DFT results

When monoclinic CuCs₄Sb₂Br₁₂ (No. 12) is calculated with r2SCAN+rVV10, the shortest Cu–Br distance is 2.49 Å, the shortest Sb–Br distance is 2.64 Å and the shortest Cs–Br distance is 3.77 Å.
We ran r²SCAN on tetragonal CoZrGe₂ (No. 129) and found that its Zr 4d projected DOS at the Fermi level (states/eV per Zr atom) is 0.59, its Co 3d projected DOS at the Fermi level (states/eV per Co atom) is 0.61, its Ge 4s projected DOS at the Fermi level (states/eV per Ge atom) is 0.030 and its Ge 4p projected DOS at the Fermi level (states/eV per Ge atom) is 0.19.
We ran r2SCAN+rVV10 on monoclinic C₁₆H₁₉NO₃S (No. 4) and found that its mean atomic volume is 9 Å3/atom.
We ran HSE06 on hexagonal K₃Li₂Ba₃Al₄O₂₀B₆F (No. 190) and found that its calculated energy gap including spin-orbit interaction is 5.88 eV.
When orthorhombic NiCs₅As₂ (No. 63) is calculated with r2SCAN+rVV10, the formation energy is -0.4 eV atom⁻¹.
When hexagonal AuRb₅As₂ (No. 194) is calculated with r2SCAN+rVV10, the calculated E_g^dir (with SOC) is 0.49 eV.
When Y2Cu2GeSi (P-6m2) is calculated with r²SCAN, the Ge 4p orbital occupancy per atom is 3.5, the band center ε_4p − E_F of occupied Ge states is -2.72 eV, the Si 3p orbital occupancy per atom is 3.5 and the band center ε_3p − E_F of occupied Si states is -2.70 eV.
We ran r2SCAN+rVV10 on monoclinic HgTlRbTe₂ (No. 13) and found that its DOS-weighted average of E − E_VBM over occupied Hg 5d states is -7.30 eV, its Te 5s orbital occupancy per atom is 1.8, its DOS-weighted average of E − E_VBM over occupied Te 5s states is -10.66 eV, its Te 5p orbital occupancy per atom is 4.7 and its DOS-weighted average of E − E_VBM over occupied Te 5p states is -1.84 eV.
We ran r²SCAN on LaMgPdZn2 (Imm2) and found that its bulk resistivity times mean free path along the axis where the product is largest is 13.3 ×10⁻¹⁶ Ω m².
We ran r²SCAN on Hf5Ni2Ir (I4/mcm) and found that its imaginary dielectric function ε_2 (interband only) at 0.5 eV is 81, its imaginary dielectric function ε_2 (interband only) at 0.75 eV is 56, its imaginary dielectric function ε_2 (interband only) at 1 eV is 45, its imaginary dielectric function ε_2 (interband only) at 1.25 eV is 41, its imaginary dielectric function ε_2 (interband only) at 1.5 eV is 29 and its imaginary dielectric function ε_2 (interband only) at 2 eV is 21.
When Na3LiBi2O6 (C2/m) is calculated with r²SCAN, the average QTAIM atomic volume of Na is 8.3 Å3, the average QTAIM atomic volume of Li is 3.6 Å3, the average QTAIM atomic volume of Bi is 15.4 Å3 and the average QTAIM atomic volume of O is 16.6 Å3.
When Ti6GaP2 (P-62m) is calculated with r²SCAN, the Ti 3d projected DOS at the Fermi level (states/eV per Ti atom) is 0.48, the Ga 4s projected DOS at the Fermi level (states/eV per Ga atom) is 0.008, the Ga 4p projected DOS at the Fermi level (states/eV per Ga atom) is 0.051 and the P 3p projected DOS at the Fermi level (states/eV per P atom) is 0.045.
When hexagonal CrBa₃S₅ (No. 193) is calculated with r²SCAN, the plasma frequency ω_p is 2.60 eV, the RMS Fermi velocity is 9.86 ×10⁵ m/s, the resistivity–mean free path product (ρλ) is 71.3 ×10⁻¹⁶ Ω m², the minimum plasma energy ħω_p is 0.02 eV, the ħω_p (max) is 4.51 eV and the resistivity × MFP along the best axis is 23.8 ×10⁻¹⁶ Ω m².
When Chevrel-phase Mo₆LuSe₈ is calculated with r²SCAN, the shear modulus G is 37.4 GPa, the Young modulus is 97.5 GPa, the Poisson ratio is 0.30, the D_calc is 7.52 g/cm3, the bulk modulus under hydrostatic loading is 77.7 GPa and the universal anisotropic index is 1.6.
We ran r2SCAN+rVV10 on tetragonal ZrRa₂Se₄ (No. 139) and found that its conduction-band effective mass parallel to the ab plane is 0.17 m₀.
When NaY(CO3)2 (C2/c) is calculated with HSE06, the calculated minimum direct band gap is 6.07 eV and the calculated energy gap including spin-orbit interaction is 6.07 eV.
We ran r²SCAN on monoclinic Lu₂Ge₂O₇ (No. 12) and found that its Lu 5d orbital occupancy per atom is 1.1, its DOS-weighted average of E − E_VBM over occupied Lu 5d states is -2.53 eV, its Lu 4f orbital occupancy per atom is 14, its DOS-weighted average of E − E_VBM over occupied Lu 4f states is -1.40 eV, its Ge 4s orbital occupancy per atom is 0.5 and its DOS-weighted average of E − E_VBM over occupied Ge 4s states is -6.89 eV.
We ran r²SCAN on orthorhombic PtRhNb (No. 63) and found that its imaginary dielectric function ε_2 (interband only) at 0.5 eV is 71, its imaginary dielectric function ε_2 (interband only) at 0.75 eV is 53, its imaginary dielectric function ε_2 (interband only) at 1 eV is 38, its imaginary dielectric function ε_2 (interband only) at 1.25 eV is 35, its imaginary dielectric function ε_2 (interband only) at 1.5 eV is 37 and its imaginary dielectric function ε_2 (interband only) at 2 eV is 32.
When Sr3RhSn3 (C2/m) is calculated with r²SCAN, the shear modulus G is 22.2 GPa, the Young modulus is 57.1 GPa, the Poisson ratio is 0.29, the D_calc is 5.64 g/cm3, the bulk modulus under hydrostatic loading is 44.1 GPa and the universal anisotropic index is 0.44.
We ran r²SCAN on YCdInS4 (Imma) and found that its energy separation between the two highest valence bands is 0.00 eV.
When trigonal PbB₁₂H₁₂ (No. 159) is calculated with r²SCAN, the shortest B–H distance is 1.19 Å and the shortest Pb–H distance is 2.57 Å.
We ran r²SCAN on hexagonal Ga₂Cu₃Dy (No. 191) and found that its shear modulus G is 56.2 GPa, its Young modulus is 145 GPa, its Poisson ratio is 0.29, its D_calc is 8.76 g/cm3, its bulk modulus under hydrostatic loading is 113 GPa and its universal anisotropic index is 0.20.
We ran r²SCAN on NbRu2Au (P4/mmm) and found that its calculated energy gap including spin-orbit interaction is 0.00 eV.
When tetragonal Fe₄VTa₅ (No. 123) is calculated with r²SCAN, the plasma frequency ω_p is 3.81 eV, the RMS Fermi velocity is 3.47 ×10⁵ m/s, the resistivity–mean free path product (ρλ) is 13.1 ×10⁻¹⁶ Ω m², the minimum plasma energy ħω_p is 2.68 eV, the ħω_p (max) is 4.26 eV and the resistivity × MFP along the best axis is 10.6 ×10⁻¹⁶ Ω m².
When tetragonal SnSr₃Te₄ (No. 123) is calculated with HSE06, the calculated band gap E_g is 1.2 eV.
We ran r²SCAN on cubic Cu₄MnZr (No. 216) and found that its absorption cross section per unit volume of a small sphere in water from 400 to 700 nm is 16 μm²/μm³ and its absorption cross section per unit volume of a small sphere in water from 700 to 1350 nm is 5.2 μm²/μm³.
We ran r2SCAN+SOC on TiO₂(B) (No. 12) and found that its r2SCAN+SOC band gap is 3.20 eV. Measurements on it find a band gap of 3.15 eV (bronze, TiO2(B)).
We ran r²SCAN on V12Ga3Si (Pmmm) and found that its average QTAIM atomic volume of V is 12.1 Å3, its average QTAIM atomic volume of Ga is 17.4 Å3 and its average QTAIM atomic volume of Si is 17.9 Å3.
We ran r²SCAN on monoclinic Mo₃Pu₂Si₄ (No. 14) and found that its average net Bader charge per Pu atom is 1.12 e, its average net Bader charge per Mo atom is 0.27 e and its average net Bader charge per Si atom is -0.76 e.
When monoclinic SnCaCl₆ (No. 12) is calculated with r2SCAN+rVV10, the calculated band gap E_g is 2.9 eV.
When orthorhombic NiFe₂B (No. 62) is calculated with r²SCAN, the Fe 3d projected DOS at the Fermi level (states/eV per Fe atom) is 0.59, the Ni 3d projected DOS at the Fermi level (states/eV per Ni atom) is 0.44 and the B 2p projected DOS at the Fermi level (states/eV per B atom) is 0.19.
We ran r²SCAN on Rh6AuIn5 (Cmmm) and found that its absorption cross section per unit volume of a small sphere in water from 400 to 700 nm is 19 μm²/μm³ and its absorption cross section per unit volume of a small sphere in water from 700 to 1350 nm is 5.5 μm²/μm³.